Computed values

formula, space group, system, functional, remark, result
Zr5Ru4Ni, P4/mmm, -, DFT (r2SCAN), -, lattice constant a 3.246 Å; lattice constant c 16.25 Å; density 8.915 g/cm³; mean distance to the nearest neighbour 2.808 Å; shortest distance between two atoms 2.784 Å
SbSiV, P4/nmm, -, r²SCAN+rVV10, -, calculated band gap 0.00 eV
I6KPb2Rb, R3, "neutral H interstitial (H_i), 30-atom cell, from the pure elements", rMS-RPBEl, doubtful: it includes the strain energy of another functional's geometry, defect formation energy 2.45 eV
Ta4NbW11, P-4m2, "neutral W vacancy (site 3 of 7), 32-atom cell", hybrid DFT (HSE06), -, density of states within about 0.4 eV of the Fermi level 0.473 states/eV per atom
Ge7Si3Sn2, Cm, -, DFT (LDA), -, calculated gap between filled and empty levels 0.000 eV
AlGa4N3P2, C2, "Si atom occupying a Ga lattice site (Si_Ga) (4-fold site), 1 in 12", WC, doubtful: it includes the strain energy of another functional's geometry, substitution energy 0.43 eV
Ca6GePd2, P-62m, -, MACE-MPA-0 (machine-learned potential), -, elastic constant C44 27.13 GPa; Poisson's ratio (Hill average) 0.302; longitudinal speed of sound in a polycrystal 4.001 km/s; transverse speed of sound in a polycrystal 2.129 km/s; elastic Debye temperature 233.8 K
AuRuTa, I4mm, "(110) surface, 4.7 Å film", DFT (r2SCAN), -, surface energy 1.90 J/m2